Computed values

When the band of the umbrella of CH3 bonded to C (one mode per cell) at the reacting site after the step O-H* + Si(nPr)(OMe)3 → O-Si(nPr)(OMe)2* + MeOH on α-cristobalite SiO2(101) with 4.9 single silanols per nm² (1.6 nm² cell) is calculated with rev-vdW-DF2 (remark: not checked against measurements; the product may have lower forms), the infrared intensity per cell for polarization perpendicular to the surface is 0.8 km/mol. We ran GGA-PBEsol on the band of the bend of SiH bonded to C and two Si (mixed with the skeletal bend at C bonded to four Si; C-Si stretch of SiH2 bonded to C and Si; the highest in wavenumber of 3 such; one mode per cell) at the reacting site after the step Si2H6(g) → Si2H5* + H* (at the two atoms of one dimer (bare Si and bare C)) on silicon (001) (clean, 2x1 reconstruction) (cell area 2.4 nm²) (remark: not checked against measurements; the product may have lower forms) and found that its infrared intensity per cell for polarization perpendicular to the surface is 12 km/mol.